First-principles data

According to r2SCAN meta-GGA, CaCO3 (calcium carbonate) (space group No. 62) ((001) plane strained biaxially by +1.6%) has a strain energy of 1.575 meV per atom and a half-trace of the in-plane stress tensor (compression negative) of 1.407 GPa.
At the SCAN level, LaPtSn (space group No. 216) (constrained to the ThPtSn lattice) shows a theoretical band gap of 0.00 eV.
At the AM05 level, a nanosheet of PbTe2Zn (in-plane strain: +1%, biaxial) (remark: without LO-TO splitting) shows a highest optical phonon frequency at Γ of 201 cm^-1.
According to RPBE, a nanosheet of ordered SnSe0.5Te0.5 has an E_vac − E_VBM of 4.20 eV.
At the revPBE level, L12 Au3Pt (remark: doubtful: the k-mesh, or the interpolation on it, may be too coarse) shows a density of states within about 0.2 eV of the Fermi energy of 0.473 states/eV per atom and a ⟨vF⟩ of 6.654 10⁵ m/s.
In the lab, SiO2 (amorphous) shows an electron mass of 0.5 m_e (film, tunnelling effective mass, thermally grown thin oxide, Fowler-Nordheim tunnelling). At the DFT (PBE) level, high quartz (silica) ((11-20) plane strained biaxially by +2%) shows a me* of 0.51 m0.
According to r2SCAN meta-GGA, Al2InO6Sc (space group No. 8) has a theoretical band gap of 3.33 eV.
According to DFT-LDA, LaO6Sc2Y (space group No. 8) ((001) plane strained biaxially by +2%) has a cell volume per atom of 12.9 Å3/atom.
At the EAM (force field) level, Pt2AuAg (space group P2/m) shows a lowest optical phonon frequency at Γ (imaginary shown as negative) of 57.53 cm^-1.
At the PBE0@PBE level, Cd4S2SeTe (space group No. 25) (Pm ordering, 62% unlike pairs) shows a theoretical band gap of 1.89 eV.
At the DFT (PBE) level, a nanosheet of HfSe6Ti2 (+2.4% in-plane uniaxial strain perpendicular to the shortest lattice vector, other dimensions fixed) shows an electron work function of 5.22 eV.
According to SevenNet-0 (machine-learned potential), Al4Ni2RhRu (space group No. 166) has a lowest optical phonon frequency at Γ (imaginary shown as negative) of 93.26 cm^-1.
According to PBE+U, NaPdFeF6 (space group P42nm) has an enthalpy of formation of -2.35 eV atom⁻¹.
At the DFT-LDA level, AlMnPtTa (space group No. 216) shows a net magnetization of 0.06 μ_B/atom.
According to r2SCAN meta-GGA, La4O12Si2Zr (space group No. 148) (ε_biax = -2.4% in the (0001) plane, all other strains zero) has a strain energy of 20.54 meV per atom and a half-trace of the in-plane stress tensor (compression negative) of -11.70 GPa.
According to PBE+D3(BJ), ReSSe (space group No. 164) ((0001) plane strained biaxially by -2%) has a density of states within about 0.2 eV of the Fermi energy of 0.622 states/eV per atom and a half-trace of the in-plane stress tensor (compression negative) of -1.909 GPa.
According to r2SCAN+rVV10, Ga2NP (space group No. 156) ((0001) plane strained biaxially by -1.5%) (remark: doubtful: it includes the strain energy of another functional's geometry) has a strain energy of -4.136 meV per atom.
According to PET-MAD-S 1.6+D3(BJ) (machine-learned potential), ordered CsBr0.5I0.5 (space group No. 123) has a cell volume per atom of 43.2 Å3/atom.
According to mBJ, Zn3CO (space group R32) has a theoretical minimum direct energy gap of 2.196 eV.
At the GFN1-xTB (tight binding) level, c-boron phosphide (under uniaxial strain of -2% in the [110] direction) shows a strain energy of 5.099 meV per atom and a σ_uniaxial (tensile > 0) of -6.933 GPa.
At the r2SCAN0 level, AsGa4P2Sb (space group No. 160) shows a theoretical minimum direct energy gap of 1.011 eV.
According to r2SCAN meta-GGA, GeN4OSeSi3 (space group No. 1) ((100) plane strained biaxially by -1.5%) has a strain energy of 6.759 meV per atom and a half-trace of the in-plane stress tensor (compression negative) of -5.565 GPa.
According to DFT (PBE), Al2Sn (space group No. 71) (at p = 2 GPa) has a density of states within about 0.2 eV of the Fermi energy of 0.440 states/eV per atom and a ⟨vF⟩ of 14.20 10⁵ m/s.
According to DFT (PBE), HfO6PbSr2 (space group No. 25) has a theoretical minimum direct energy gap of 1.472 eV.